DFT results

r2SCAN+rVV10 predicts that one H2 molecule in amorphous SiOₓ with x = 1.5 (modelled as Si44O66) (at one cell's bottleneck, in a ring of 8 Si and 6 O atoms, centred 2.05 Å from the nearest atom of the undisturbed glass, closest contact H to O 2.05 Å, at the transition state) (remark: the glass is a bond-switching model) has a harmonic wavenumber of the guest with the glass held still (highest mode) of 4430 cm-1, a harmonic wavenumber of the guest with the glass held still (2nd highest mode) of 730 cm-1, a harmonic wavenumber of the guest with the glass held still (3rd highest mode) of 570 cm-1, a harmonic wavenumber of the guest with the glass held still (4th highest mode) of 550 cm-1 and a harmonic wavenumber of the guest with the glass held still (5th highest mode) of 330 cm-1.
r2SCAN+rVV10 predicts that one H2O molecule in ZrO₂ in the amorphous state (static structure, most stable location in one simulation box, center-to-nearest-atom distance in undisturbed glass: 2.12 Å, shortest contact: H···O 1.31 Å) (remark: a learned potential made the glass; bonds of the glass change; for the intact gas, which may also react with the glass) has a harmonic wavenumber of the guest with the glass held still (7th highest mode) of 470 cm-1, a harmonic wavenumber of the guest with the glass held still (8th highest mode) of 340 cm-1 and a harmonic wavenumber of the guest with the glass held still (9th highest mode) of 250 cm-1.
r2SCAN+rVV10 gives one CO molecule in amorphous Si₃₆O₇₅H₆ cell representing SiO₂ with one OH per six silicon atoms (static structure, most stable location in one simulation box, center-to-nearest-atom distance in undisturbed glass: 3.06 Å, shortest contact: C···H 2.16 Å) (remark: the glass is a bond-switching model) a harmonic wavenumber of the guest with the glass held still (highest mode) of 2200 cm-1, a harmonic wavenumber of the guest with the glass held still (2nd highest mode) of 200 cm-1, a harmonic wavenumber of the guest with the glass held still (3rd highest mode) of 160 cm-1, a harmonic wavenumber of the guest with the glass held still (4th highest mode) of 100 cm-1, a harmonic wavenumber of the guest with the glass held still (5th highest mode) of 100 cm-1 and a harmonic wavenumber of the guest with the glass held still (6th highest mode) of 80 cm-1.
r2SCAN+rVV10 gives one NH3 molecule in amorphous hydrogenated carbon (a-C:H) containing 36 at.% hydrogen (C₉₆H₅₄ model) (solute at rest in its lowest-energy site in one amorphous cell, centred 2.6 Å from the nearest atom of the solute-free host, minimum solute–host separation r(H–H) = 2.43 Å) (remark: the glass is a bond-switching model; for the intact gas, which may also react with the glass) a harmonic wavenumber of the guest with the glass held still (highest mode) of 3530 cm-1, a harmonic wavenumber of the guest with the glass held still (2nd highest mode) of 3510 cm-1, a harmonic wavenumber of the guest with the glass held still (3rd highest mode) of 3390 cm-1, a harmonic wavenumber of the guest with the glass held still (4th highest mode) of 1640 cm-1, a harmonic wavenumber of the guest with the glass held still (5th highest mode) of 1630 cm-1 and a harmonic wavenumber of the guest with the glass held still (6th highest mode) of 1050 cm-1.
r2SCAN+rVV10 gives one He atom in Si₂₈B₆P₄O₇₅ glass (a borophosphosilicate with Si, B and P in the atomic proportions 14:3:2) (migration saddle point at a single cell's bottleneck, within a ring of 7 Si, 1 B, 3 P and 11 O, nearest atom of the unperturbed glass 2.42 Å from the center, He–O the shortest contact at 2.48 Å) (remark: the glass is a bond-switching model) a harmonic wavenumber of the guest with the glass held still (highest mode) of 340 cm-1 and a harmonic wavenumber of the guest with the glass held still (2nd highest mode) of 230 cm-1.
r2SCAN+rVV10 gives one Ar atom in amorphous TiO2 (at one cell's lowest site, centred 2.5 Å from the nearest atom of the undisturbed glass, closest contact Ar to O 2.78 Å, at rest) (remark: a learned potential made the glass) a harmonic wavenumber of the guest with the glass held still (highest mode) of 180 cm-1, a harmonic wavenumber of the guest with the glass held still (2nd highest mode) of 160 cm-1 and a harmonic wavenumber of the guest with the glass held still (3rd highest mode) of 60 cm-1.
r2SCAN+rVV10 gives one He atom in Si₄O₅N₂ in the amorphous state (transition state, bottleneck of one cell, ring atoms: 6 Si, 1 N and 5 O, center to nearest atom of unperturbed glass: 2.13 Å, shortest contact: 2.27 Å for He–O) (remark: a learned potential made the glass) a harmonic wavenumber of the guest with the glass held still (highest mode) of 530 cm-1 and a harmonic wavenumber of the guest with the glass held still (2nd highest mode) of 340 cm-1.
r2SCAN+rVV10 predicts that one He atom in amorphous SiBCN containing 8 atomic percent hydrogen (modeled as Si₂₈B₂₄N₅₄C₈H₁₀) (at one cell's bottleneck, in a ring of 3 Si, 4 B, 1 C and 6 N atoms, centred 1.46 Å from the nearest atom of the undisturbed glass, closest contact He to H 1.74 Å, at the transition state) (remark: the glass is a bond-switching model) has a harmonic wavenumber of the guest with the glass held still (highest mode) of 590 cm-1 and a harmonic wavenumber of the guest with the glass held still (2nd highest mode) of 260 cm-1.
r2SCAN+rVV10 gives one HF molecule in amorphous SiOCN with 11% H (modelled as Si40O40N18C10H14) (at one cell's lowest site, centred 2.15 Å from the nearest atom of the undisturbed glass, closest contact H to O 1.58 Å, at rest) (remark: the glass is a bond-switching model; for the intact gas, which may also react with the glass) a harmonic wavenumber of the guest with the glass held still (highest mode) of 3320 cm-1, a harmonic wavenumber of the guest with the glass held still (2nd highest mode) of 860 cm-1, a harmonic wavenumber of the guest with the glass held still (3rd highest mode) of 740 cm-1, a harmonic wavenumber of the guest with the glass held still (4th highest mode) of 220 cm-1, a harmonic wavenumber of the guest with the glass held still (5th highest mode) of 110 cm-1 and a harmonic wavenumber of the guest with the glass held still (6th highest mode) of 70 cm-1.
r2SCAN+rVV10 predicts that one CH4 molecule in methyl-terminated OSG (SiCOH) with Me/Si ≈ 0.33 (Si₃₀C₁₀O₅₅H₃₀ cell) (solute at rest in its lowest-energy site in one amorphous cell, centred 2.55 Å from the nearest atom of the solute-free host, minimum solute–host separation r(H–H) = 2.41 Å) (remark: the glass is a bond-switching model) has a harmonic wavenumber of the guest with the glass held still (highest mode) of 3140 cm-1, a harmonic wavenumber of the guest with the glass held still (2nd highest mode) of 3140 cm-1, a harmonic wavenumber of the guest with the glass held still (3rd highest mode) of 3130 cm-1, a harmonic wavenumber of the guest with the glass held still (4th highest mode) of 3010 cm-1, a harmonic wavenumber of the guest with the glass held still (5th highest mode) of 1540 cm-1 and a harmonic wavenumber of the guest with the glass held still (6th highest mode) of 1540 cm-1.
r2SCAN+rVV10 predicts that one Ar atom in Si₂N₂O in the amorphous state (static structure, most stable location in one simulation box, center-to-nearest-atom distance in undisturbed glass: 2.67 Å, shortest contact: Ar···O 2.79 Å) (remark: a learned potential made the glass) has a harmonic wavenumber of the guest with the glass held still (highest mode) of 160 cm-1, a harmonic wavenumber of the guest with the glass held still (2nd highest mode) of 140 cm-1 and a harmonic wavenumber of the guest with the glass held still (3rd highest mode) of 100 cm-1.
r2SCAN+rVV10 gives one CH4 molecule in hydrogenated amorphous silicon carbonitride (SiCN:H) with 21% H (modelled as Si46N32C26H28) (at one cell's lowest site, centred 2.19 Å from the nearest atom of the undisturbed glass, closest contact H to H 2.01 Å, at rest) (remark: the glass is a bond-switching model; for the intact gas, which may also react with the glass) a harmonic wavenumber of the guest with the glass held still (highest mode) of 3130 cm-1, a harmonic wavenumber of the guest with the glass held still (2nd highest mode) of 3100 cm-1, a harmonic wavenumber of the guest with the glass held still (3rd highest mode) of 3090 cm-1, a harmonic wavenumber of the guest with the glass held still (4th highest mode) of 2970 cm-1, a harmonic wavenumber of the guest with the glass held still (5th highest mode) of 1550 cm-1 and a harmonic wavenumber of the guest with the glass held still (6th highest mode) of 1540 cm-1.
r2SCAN+rVV10 gives one He atom in a-SiO₂ with a low mass density (at the TS, bottleneck of one cell, ring = 9 Si + 9 O, d(bottleneck center–nearest atom) = 2.69 Å in the unperturbed host, guest–host d_min = 2.71 Å for He···O) (remark: the glass is a bond-switching model) a harmonic wavenumber of the guest with the glass held still (highest mode) of 210 cm-1 and a harmonic wavenumber of the guest with the glass held still (2nd highest mode) of 70 cm-1.
r2SCAN+rVV10 gives one H2 molecule in Nb₂O₅ in the amorphous state (at the TS, bottleneck of one cell, ring = 5 Nb + 5 O, d(bottleneck center–nearest atom) = 2.12 Å in the unperturbed host, guest–host d_min = 2.22 Å for H···O) (remark: a learned potential made the glass) a harmonic wavenumber of the guest with the glass held still (highest mode) of 4450 cm-1, a harmonic wavenumber of the guest with the glass held still (2nd highest mode) of 790 cm-1, a harmonic wavenumber of the guest with the glass held still (3rd highest mode) of 630 cm-1, a harmonic wavenumber of the guest with the glass held still (4th highest mode) of 520 cm-1 and a harmonic wavenumber of the guest with the glass held still (5th highest mode) of 270 cm-1.
r2SCAN+rVV10 predicts that one Xe atom in methyl-terminated OSG (SiCOH) with Me/Si ≈ 0.67 (Si₂₇C₁₈O₄₅H₅₄ cell) (static structure, most stable location in one simulation box, center-to-nearest-atom distance in undisturbed glass: 2.69 Å, shortest contact: Xe···H 2.98 Å) (remark: the glass is a bond-switching model) has a harmonic wavenumber of the guest with the glass held still (highest mode) of 70 cm-1, a harmonic wavenumber of the guest with the glass held still (2nd highest mode) of 60 cm-1 and a harmonic wavenumber of the guest with the glass held still (3rd highest mode) of 40 cm-1.
r2SCAN+rVV10 predicts that one HCl molecule in amorphous SiC:H dielectric whose H atomic fraction is 42% (represented by Si₄₀C₄₄H₆₀) (transition state with a closest contact of 0.96 Å between two H atoms, at the bottleneck of one cell, centered 1.48 Å from the nearest atom of the glass before insertion) (remark: the glass is a bond-switching model; for the intact gas, which may also react with the glass; the gas reacts beyond the saddle) has a harmonic wavenumber of the guest with the glass held still (highest mode) of 1500 cm-1, a harmonic wavenumber of the guest with the glass held still (2nd highest mode) of 960 cm-1, a harmonic wavenumber of the guest with the glass held still (3rd highest mode) of 660 cm-1, a harmonic wavenumber of the guest with the glass held still (4th highest mode) of 340 cm-1 and a harmonic wavenumber of the guest with the glass held still (5th highest mode) of 210 cm-1.
r2SCAN+rVV10 predicts that one Ar atom in fluorosilicate glass (SiOF) with 7 atomic percent fluorine (model composition Si₃₆F₈O₆₈) (at the TS, bottleneck of one cell, ring = 11 Si + 11 O, d(bottleneck center–nearest atom) = 2.1 Å in the unperturbed host, guest–host d_min = 2.78 Å for Ar···O) (remark: the glass is a bond-switching model) has a harmonic wavenumber of the guest with the glass held still (highest mode) of 210 cm-1 and a harmonic wavenumber of the guest with the glass held still (2nd highest mode) of 110 cm-1.
r2SCAN+rVV10 gives one CO molecule in Si₂₂C₂₂O₃₃H₆₆ supercell representing low-k OSG (SiCOH) with one terminal methyl per Si (at the transition state in the bottleneck of one simulation cell, centered 1.5 Å from the nearest atom of the unperturbed glass, shortest contact O···H 2.38 Å) (remark: the glass is a bond-switching model) a harmonic wavenumber of the guest with the glass held still (highest mode) of 2170 cm-1, a harmonic wavenumber of the guest with the glass held still (2nd highest mode) of 220 cm-1, a harmonic wavenumber of the guest with the glass held still (3rd highest mode) of 160 cm-1, a harmonic wavenumber of the guest with the glass held still (4th highest mode) of 130 cm-1 and a harmonic wavenumber of the guest with the glass held still (5th highest mode) of 100 cm-1.
r2SCAN+rVV10 predicts that one NO molecule in Si₃₂P₄O₇₄ model of phosphosilicate glass with one phosphorus atom per eight silicon atoms (transition state, bottleneck of one cell, ring atoms: 9 Si, 1 P and 10 O, center to nearest atom of unperturbed glass: 1.48 Å, shortest contact: 2.53 Å for N–O) (remark: the glass is a bond-switching model; the search can miss sites where the gas takes an electron or reacts) has a harmonic wavenumber of the guest with the glass held still (highest mode) of 1990 cm-1, a harmonic wavenumber of the guest with the glass held still (2nd highest mode) of 250 cm-1, a harmonic wavenumber of the guest with the glass held still (3rd highest mode) of 240 cm-1, a harmonic wavenumber of the guest with the glass held still (4th highest mode) of 230 cm-1 and a harmonic wavenumber of the guest with the glass held still (5th highest mode) of 150 cm-1.
r2SCAN+rVV10 gives one N2 molecule in amorphous hydrogenated silicon with 10 at.% hydrogen content (simulated as H₁₂Si₁₀₈) (static structure, most stable location in one simulation box, center-to-nearest-atom distance in undisturbed glass: 2.35 Å, shortest contact: N···H 2.35 Å) (remark: a learned potential made the glass; for the intact gas, which may also react with the glass) a harmonic wavenumber of the guest with the glass held still (highest mode) of 2450 cm-1, a harmonic wavenumber of the guest with the glass held still (2nd highest mode) of 170 cm-1, a harmonic wavenumber of the guest with the glass held still (3rd highest mode) of 150 cm-1, a harmonic wavenumber of the guest with the glass held still (4th highest mode) of 110 cm-1, a harmonic wavenumber of the guest with the glass held still (5th highest mode) of 100 cm-1 and a harmonic wavenumber of the guest with the glass held still (6th highest mode) of 60 cm-1.
r2SCAN+rVV10 gives one NH3 molecule in amorphous hydrogenated silicon carbonitride (a-SiCN:H) containing 39 at.% hydrogen (Si₃₆N₂₂C₂₈H₅₄ model) (at the transition state in the bottleneck of one simulation cell, centered 1.9 Å from the nearest atom of the unperturbed glass, shortest contact N···H 2.02 Å) (remark: the glass is a bond-switching model) a harmonic wavenumber of the guest with the glass held still (highest mode) of 3580 cm-1, a harmonic wavenumber of the guest with the glass held still (2nd highest mode) of 3540 cm-1, a harmonic wavenumber of the guest with the glass held still (3rd highest mode) of 3420 cm-1, a harmonic wavenumber of the guest with the glass held still (4th highest mode) of 1650 cm-1, a harmonic wavenumber of the guest with the glass held still (5th highest mode) of 1630 cm-1 and a harmonic wavenumber of the guest with the glass held still (6th highest mode) of 1100 cm-1.
r2SCAN+rVV10 gives one NH3 molecule in sp²-bonded a-BN (static structure, most stable location in one simulation box, center-to-nearest-atom distance in undisturbed glass: 2.39 Å, shortest contact: N···B 1.55 Å) (remark: the glass is a bond-switching model; bonds of the glass change; for the intact gas, which may also react with the glass; counted from a lower form of the glass) a harmonic wavenumber of the guest with the glass held still (highest mode) of 3450 cm-1, a harmonic wavenumber of the guest with the glass held still (2nd highest mode) of 3330 cm-1, a harmonic wavenumber of the guest with the glass held still (3rd highest mode) of 2310 cm-1, a harmonic wavenumber of the guest with the glass held still (4th highest mode) of 1590 cm-1, a harmonic wavenumber of the guest with the glass held still (5th highest mode) of 1560 cm-1 and a harmonic wavenumber of the guest with the glass held still (6th highest mode) of 1460 cm-1.
r2SCAN+rVV10 gives one CO2 molecule in silicon oxycarbide (amorphous, 9 at% C, 0 at% H, model formula Si₄₂C₁₀O₆₄) (at one cell's bottleneck, in a ring of 6 Si, 2 C and 4 O atoms, centred 1.61 Å from the nearest atom of the undisturbed glass, closest contact O to O 2.32 Å, at the transition state) (remark: the glass is a bond-switching model; for the intact gas, which may also react with the glass) a harmonic wavenumber of the guest with the glass held still (7th highest mode) of 300 cm-1 and a harmonic wavenumber of the guest with the glass held still (8th highest mode) of 190 cm-1.
r2SCAN+rVV10 predicts that one H2 molecule in amorphous TiSi2O6 (at one cell's lowest site, centred 2.84 Å from the nearest atom of the undisturbed glass, closest contact H to O 2.82 Å, at rest) (remark: a learned potential made the glass; bonds of the glass change; counted from a lower form of the glass) has a harmonic wavenumber of the guest with the glass held still (highest mode) of 4360 cm-1, a harmonic wavenumber of the guest with the glass held still (2nd highest mode) of 220 cm-1, a harmonic wavenumber of the guest with the glass held still (3rd highest mode) of 190 cm-1, a harmonic wavenumber of the guest with the glass held still (4th highest mode) of 150 cm-1 and a harmonic wavenumber of the guest with the glass held still (5th highest mode) of 120 cm-1.